[rev-vdW-DF2] reaction CH3OH* → CH3* + OH* on Ru(0001) precovered with 1.3 hfac per nm², 1.59 nm² cell, hfac: hexafluoroacetylacetonate (remark: this method missed its lab check on clean surfaces' barriers; the barrier may be too high, as the path starts above the reactants' lowest state): activation barrier from the adsorbed reactant = 2.09 eV, reverse activation barrier from the separately adsorbed products = 2.81 eV, energy of the transition state relative to the gas-phase reactant = 0.90 eV
[optB88-vdW//rev-vdW-DF2] reaction Ni(CH2CHCH2)(Cp)* → Ni(cyclo[CCHCHCHCH])(CH2CHCH2)* + H* on Ni-terminated δ-Ni2Si(100) (axes b < a < c) precovered with 7.6 H per nm², 1.05 nm² cell (remark: the same calculation in rev-vdW-DF2 missed its lab check on clean surfaces' barriers; the layer rearranges into a higher form than its reference, and a lower one may exist; DFT didn't follow the whole path): energy of the transition state relative to the gas-phase reactant = -0.47 eV
[HSE06 hybrid DFT] α-Al2O3 (R-3c), C on O's site next to Si on Al's site, charge +1, spin 1, about C1 symmetry, nucleus: Al with 5 O at 1.84 to 1.98 Å and 1 C at 2.00 Å, 2.0 Å from the atom with the most spin: quadrupole coupling eQVzz/h of ²⁷Al = -4.97 MHz, field-gradient asymmetry η = 0.52, net spin on the atom (in its Voronoi cell) = 0.048 electrons, net s spin on the atom (in its PAW sphere) = 0.005 electrons, net p spin on the atom (in its PAW sphere) = 0.015 electrons, net d spin on the atom (in its PAW sphere) = 0.012 electrons
[r2SCAN meta-GGA] amorphous In-Ga-Zn oxide (In:Ga:Zn = 3:1:2), O atom (bonded to 4 In; 2.36 Å from the defect) at interstitial H (charge +1; as a hydroxyl; nearest metals Ga at 2.3 Å, In at 2.7 Å, In at 2.7 Å, In at 2.9 Å and In at 2.9 Å) (remark: not checked against measurements; a learned potential made the glass; includes a lasting rearrangement of the glass; without the cell's charged background, about 0.2 eV higher per unit of positive charge; with the core hole its sign may differ): initial-state O 1s binding-energy shift (relative to its element's mean in the defect-free film) = 0.00 eV, initial-state O 1s binding-energy shift (relative to the same atom without the defect) = 0.21 eV
[HSE06 hybrid DFT] 4H-SiC, Ti–Mg complex (Ti_Si–Mg_Si), on the hexagonal site of Si and the quasi-cubic site of Si, net spin 3 μB at charge +1 and 2 μB at charge 0 (remark: the spin is unsure; the pair isn't bound at some charges; such values missed their lab check): relaxation energy (charge +1, from the geometry of charge 0) = 0.29 eV, Huang Rhys factor (charge +1, from the geometry of charge 0) = 4.5, effective phonon energy (charge +1, along the +1/0 configuration coordinate) = 53 meV, relaxation energy (charge 0, from the geometry of charge +1) = 0.28 eV, Huang Rhys factor (charge 0, from the geometry of charge +1) = 4.1, effective phonon energy (charge 0, along the +1/0 configuration coordinate) = 55 meV
[r2SCAN+rVV10] otherwise passivated Si(110):H surface, reaction SnH3* + H* → SnH2* + H2(g) (elimination from an adsorbed fragment; the group's H leaves with the other site's H) at two bonded surface atoms (Ge-SnH3 and Ge-H), 1.25 nm² cell (remark: not checked against measurements): activation barrier = 1.53 eV
[optB88-vdW//rev-vdW-DF2] the reaction CH3CH2CH2C* → CH3CH2CHC* + H* on Al-terminated Ni2Al3(10-11) (remark: the same calculation in rev-vdW-DF2 missed its lab check): activation barrier from the adsorbed reactant = 1.09 eV
[r2SCAN ΔSCF on r2SCAN+rVV10 geometries] α-cristobalite SiO2(101) surface with 4.9 single silanol groups per nm², N atom (in C8H21N2Sn; bonded to 2 C and Sn; accepting an H bond from O; one of 2 alike) of the adsorbed product of the step O-H* + Sn(tBu)(NMe2)3 → O-Sn(tBu)(NMe2)2* + HNMe2, coverage 0.61 per nm² (remark: not checked against measurements; the product may have lower forms): core-level N 1s binding-energy shift (relative to N bonded to 2 C and Sn in gaseous Sn(tBu)(NMe2)3) = 0.95 eV, initial-state part of the N 1s shift (relative to N bonded to 2 C and Sn in gaseous Sn(tBu)(NMe2)3) = 1.70 eV, final-state (screening) part of the N 1s shift (relative to N bonded to 2 C and Sn in gaseous Sn(tBu)(NMe2)3) = -0.75 eV
[rev-vdW-DF2] the reaction IrO(CH2CHCHCH2)* → Ir(CH2CHCHCH2)* + O* on Ir(211): magnitude of the transition state's imaginary frequency (rigid slab) = 256 cm-1, net Bader charge on the adsorbate in the transition state = -0.61 e
[HSE06 on r2SCAN geometries] amorphous In-Ga oxide (In:Ga = 2:1), O atom (bonded to 3 In; 3.86 Å from the defect) at an O vacancy with one H 4.1 Å away (charge -1; as H on metal; the missing O was bonded to 1 In and 2 Ga; the metals nearest to the vacant site are In at 1.6 Å, In at 1.6 Å, In at 2.9 Å, In at 3.2 Å and Ga at 3.5 Å) (remark: such values missed their lab check; a learned potential made the glass; metals trap two of the electrons, and in HSE06 such forms are almost never as stable as charge +1): quadrupole coupling C_Q of ¹⁷O = 6.33 MHz
[DFT (PBEsol)] β-Si3N4(0001) with 6.0 NH2 and 6.0 NH per nm², band of the C-H stretch of CH2 bonded to C and N (mixed with the C-H stretch of CH3 bonded to N; the lower in wavenumber of 2 such; 4 modes per cell) at the reacting site after the step N-H* + Hf(NEtMe)4 → N-Hf(NEtMe)3* + HNEtMe, 1.5 nm² cell (remark: such values missed their lab check in r2SCAN+rVV10; the product may have lower forms): harmonic wavenumber (intensity-weighted mean) = 2805 cm-1
[HSE06 hybrid DFT] monoclinic HfO2 (P21/c, #14), Sn–N complex (Sn_Hf–N_O), charge 0, spin 1/2, on the O site with 3 Hf at a mean 2.08 Å, about C1 symmetry, nucleus: Hf with 6 O at 2.04 to 2.25 Å and 1 N at 2.19 Å, 2.19 Å from the atom with the most spin (remark: this charge is never the stable one): net spin on the atom (in its Voronoi cell) = -0.008 electrons, net s spin on the atom (in its PAW sphere) = -0.001 electrons, net p spin on the atom (in its PAW sphere) = -0.001 electrons, net d spin on the atom (in its PAW sphere) = -0.010 electrons
[TASK on r2SCAN+rVV10 geometries] short-circuited Ru(0001)/ZrO2(111)/Ru(0001) capacitor with a polar Pca2_1 film, 6 cation planes thick, hcp Ru strained to fit the film, abrupt single-domain model, polarization counted from cubic fluorite, with 1 O removed for each outermost cation at its top interface, at the bottom electrode (remark: the same calculation in r2SCAN+rVV10 missed its lab check; includes any change in the interface's bonding): change in the electron barrier on polarization switching (pointing away from the electrode minus toward it) = -0.31 eV
[HSE06 ΔSCF on r2SCAN+rVV10 geometries] hydroxylated anatase TiO2(001) slab with 4.7 terminally bound OH per nm² of surface, C atom (bonded to 2 H, N and C; one of 2 alike) of intact adsorbed trimethyl(pyrrolidino)silane, coverage 0.78 per nm² (remark: its lab check passed, but had no case like this; the real surface's full reconstruction is left out; at best metastable, as a reacted form is lower): core-level C 1s binding energy (from the vacuum level of the adsorbate-free surface, calibrated to one measured line) = 290.55 eV
[r2SCAN meta-GGA] a-InGaZnO (In:Ga:Zn = 2:1:2), In atom (bonded to 4 O; to 5 O without the defect; 1.90 Å from the defect) at an O vacancy (charge 0; the missing O was bonded to 2 In and 1 Zn; nearest metals In at 1.7 Å, In at 1.9 Å, Zn at 2.0 Å, Zn at 2.9 Å and Ga at 3.6 Å) (remark: not checked against measurements; a learned potential made the glass; with the core hole its sign may differ): initial-state In 1s binding-energy shift (relative to its element's mean in the defect-free film) = -0.07 eV, initial-state In 1s binding-energy shift (relative to the same atom without the defect) = 0.65 eV
[rev-vdW-DF2] pristine (110) face of RuAl, ordered monolayer of the thiol C18H38S (R-SH → RS* + ½ H2, R = octadecyl), 3.19 molecules per nm², 2 per cell (remark: this kind of calculation missed its lab check; r2SCAN+rVV10's magnetism here may be an artefact; such tilts were far too large): mean tilt of the tails from the surface normal = 56 degrees